baddeleyite (ZrO2), La_Zr-V_O complex, charge -2, spin 1/2, on the O site with 3 Zr at a mean 2.09 Å, about C1 symmetry, nucleus: Zr with 7 O at 2.06 to 2.26 Å, 3.55 Å from the atom with the most spin by DD-PBE0 on HSE06 geometries (remark: not checked against measurements) → quadrupole coupling eQVzz/h of ⁹¹Zr -21.8 MHz